amorphous phase of In-Ga-Zn-O with 1:1:4 cation stoichiometry, O atom (neighbours Zn at 1.88 Å (which has 3 O), Zn at 1.99 Å (4 O), In at 2.22 Å (5 O), In at 2.39 Å (6 O); 2.98 Å from the defect) at an O vacancy (charge +2; the missing O was bonded to 1 Ga and 2 Zn; nearest metals Zn at 2.1 Å, Zn at 2.3 Å, Ga at 2.9 Å, Zn at 3.1 Å and Zn at 3.2 Å), broadened by 1 eV, energy scale aligned to the experimental peak of ZnO by LAK with a full core hole on r2SCAN geometries (remark: such values missed their lab check; a learned potential made the glass) => onset of the O K-edge absorption (where the cross-section reaches 0.25 Mb) 531.54 eV, centroid of the O K-edge absorption (over 528 to 548 eV) 538.08 eV, peak energy of the O K-edge absorption (1st of 3 peaks) 533.4 eV, peak energy of the O K-edge absorption (2nd of 3 peaks) 537.5 eV, peak energy of the O K-edge absorption (3rd of 3 peaks) 545.2 eV
ZnTe (F-43m) with P replacing 3.12% of the Te atoms (5.6×10²⁰ cm⁻³), periodically arranged neutral impurities, cell dimensions from r2SCAN+rVV10 for the undoped crystal, no spin-orbit interaction by DFT-r2SCAN (remark: the same calculation in HSE06 missed its lab check) => computed change in the band gap (undoped host with as many holes in jellium) 0.010 eV, rise of the absorption edge (undoped host with as many holes in jellium) 0.300 eV, optical effective mass (undoped host with as many holes in jellium) 0.525 m_e, unscreened plasma energy (undoped host with as many holes in jellium) 1.21 eV
amorphous gallium zinc oxide with an atomic Ga:Zn ratio of 1:2, Zn atom (bonded to 4 O; 3.88 Å from the defect) at interstitial H (charge -1; as H on metal; nearest metals Zn at 1.6 Å, Zn at 1.7 Å, Ga at 2.5 Å, Zn at 2.9 Å and Zn at 2.9 Å) by DFT-r2SCAN (remark: such values missed their lab check; a learned potential made the glass; usually not the lowest form at this charge; includes a lasting rearrangement of the glass) => quadrupole coupling C_Q of ⁶⁷Zn -21.0 MHz, field-gradient asymmetry η 0.54
H-decorated O vacancy near the interface of amorphous La2O3 on amorphous SiO2, in the amorphous SiO2, 0.3 Å away from interface 1 by HISS (remark: one site in one model; not checked against measurements) => passivation reaction energy (negative if exothermic) exchanging atoms with H2 molecules (Fermi level at mid-gap of amorphous La2O3) -1.37 eV